DFT results

HfCa$_4$As$_4$ (space group Pnma); r²SCAN; enthalpy of formation: -1.25 eV/atom
SnSc$_2$ (space group I4/mmm); r²SCAN; enthalpy of formation: -0.64 eV/atom
HfZn$_2$GeO$_6$ (space group R3); r²SCAN; enthalpy of formation: -2.26 eV/atom
SnLa$_3$ (space group Cmcm); r²SCAN; enthalpy of formation: -0.55 eV/atom
Gd$_4$O$_5$ (space group P2); r²SCAN; enthalpy of formation: -3.39 eV/atom
Zn$_2$IrSb (space group P4$_1$2$_1$2); r2SCAN+rVV10; enthalpy of formation: -0.20 eV/atom
Ti4Mn2Al (space group R-3m); r²SCAN; enthalpy of formation: -0.17 eV/atom
MgSc2S4 (space group C2/m); r²SCAN; enthalpy of formation: -1.97 eV/atom
Os$_8$NbTa (space group P2$_1$/m), no spin; r²SCAN; enthalpy of formation: -0.07 eV/atom
MoCoNi$_2$O$_6$ (space group P$\bar{1}$); r2SCAN+U; enthalpy of formation: -1.49 eV/atom
ZnSbCl7 (space group P21/c); r2SCAN+rVV10; enthalpy of formation: -1.07 eV/atom
Ti3SiO6 (space group P-1); r2SCAN+U; enthalpy of formation: -3.02 eV/atom